GeO (germanium monoxide) (space group Pnma, #62) / vdW-DF3-opt2 / ΔEf: -1.27 eV per atom; vs expt.: GeO (phase not stated): formation enthalpy -261.9 kJ/mol (298.15 K, brown form)
WMoB6 (space group R3m), (10-11) surface / r2SCAN / surface energy per unit area: 2.84 J/m^2
ZnTe with 15% ZnSe, doped with 10^16.12 cm⁻³ Li, grown at 800 °C with anion share 0.9 / VASP (PBEsol with hybrid band edges) / common logarithm of the number of holes per cubic centimeter: 16.88 / log10 of the number of compensating elementary charges per cm³: 14.34 / base-10 logarithm of the equilibrium solubility in cm⁻³: 20.63 / supersaturation expressed as a chemical potential difference: -0.993 eV
ilmenite-type sodium bismuthate, face: (0 0 1) / r²SCAN, with faces that PET-OMat relaxed and DFT didn't / E_form (5 nm NP, MLFF-only slab relaxation): -1.214 eV per atom
UWB4 (space group Cmmm, #65) / r2SCAN / net magnetization: 0.00 Bohr magnetons per atom
32 µm thick 3C-C layer with a doping concentration of 2 × 10¹⁵ cm⁻³ / Quantum ESPRESSO (PBE) / voltage at breakdown: 4550 V / drift velocity of electrons at the breakdown electric field: 1.72 10⁷ cm/s
δ-MoN (space group P63mc), (10-11) surface / r²SCAN+rVV10 / surface energy per unit area: 2.72 J/m^2
Sr3MgTa2O9 (strontium magnesium tantalate) (space group P-3c1, #165) / r2SCAN / cell volume per atom: 12.8 Å³/atom
PbInF7 (space group P21, #4) / HSE06 / calculated min. direct gap: 3.39 eV
Zn2TeCl2 (space group I-4m2, #119) / HSE06 / calculated min. direct gap: 2.61 eV
YCuTe2 (space group P63mc, #186) / r²SCAN+rVV10 / net magnetization: 0.00 Bohr magnetons per atom
ClV⁺ center in 3C-SiC with 6.48% ¹³C and 0.5% ²⁹Si under (0, 0, +1)% strain / r²SCAN with broken-symmetry determinants / ES − ET: 0.18 eV